compound & symmetry & method & remark & result \\
\hline
tetragonal Ge2 N2 S1 & I4/mmm & PBEsol & doubtful: the cell is unstable against strain in DFT & elastic constant C11 120.6 GPa; elastic constant C12 217.5 GPa; elastic constant C13 35.70 GPa; elastic constant C33 310.8 GPa; elastic constant C44 25.92 GPa \\
cubic Ag1 Mg2 Ni1 & Fm-3m & EAM (force field) & - & elastic constant C11 68.89 GPa; elastic constant C12 80.09 GPa; elastic constant C44 48.56 GPa \\
trigonal Au1 Sb1 Sn1 & P3m1 & PET-MAD-S 1.6 (machine-learned potential) & - & elastic constant C11 43.18 GPa; elastic constant C12 53.80 GPa; elastic constant C13 34.51 GPa; elastic constant C33 63.00 GPa; elastic constant C44 0.37 GPa \\
trigonal ordered In₀.₅Al₂.₅N₂P & P3m1 & PET-MAD-S 1.6 (machine-learned potential) & - & elastic constant C11 200.7 GPa; elastic constant C12 99.13 GPa; elastic constant C13 42.11 GPa; elastic constant C33 134.0 GPa; elastic constant C44 -283.6 GPa \\
trigonal Ba1 Br6 K2 Mn1 & P-3m1 & MACE-MPA-0 (machine-learned potential) & doubtful: the cell is unstable against strain in DFT & elastic constant C11 12.78 GPa; elastic constant C12 3.31 GPa; elastic constant C13 3.32 GPa; elastic constant C33 26.65 GPa; elastic constant C44 -20.66 GPa \\
trigonal Cs1 F6 Na1 Se1 & P312 & PET-MAD-S 1.6+D3(BJ) (machine-learned potential) & - & elastic constant C11 33.27 GPa; elastic constant C12 23.91 GPa; elastic constant C13 16.81 GPa; elastic constant C33 32.33 GPa; elastic constant C44 9.05 GPa \\
cubic Mg1 O4 Pb3 & P-43m & PBEsol+D3 & doubtful: the cell is unstable against strain in DFT & elastic constant C11 89.04 GPa; elastic constant C12 75.99 GPa; elastic constant C44 -39.84 GPa \\
ZrPdNiAl & F-43m & SevenNet-0 (machine-learned potential) & - & elastic constant C11 150.1 GPa; elastic constant C12 150.4 GPa; elastic constant C44 2.98 GPa \\